Calculated properties

[hybrid DFT (HSE06)] D019 Mg₃Y in P6₃/mmc, neutral H interstitial (Hᵢ), supercell size: 24 atoms: average DOS within approximately ±0.4 eV of the Fermi level = 0.560 states/eV per atom